Simulation summary

Within PBE0-D3(BJ)//ωB97X-D3(BJ), the gas-phase dissociative electron attachment e⁻ + Hf(CF3)(OMe)3 → Hf(CF3)(OMe)2⁻ + OCH3 (remark: not checked against measurements) is found to have a thermochemical onset at 0 K of 4.57 eV.